Cs2ZnO2 in Ibam was studied in DFT (PBEsol), where its computed minimum direct band gap equals 2.14 eV. AgSb<sub>2</sub>Te<sub>4</sub> in R3m was studied in r2SCAN+rVV10, where its net magnetization equals 0.00 μ_B/atom.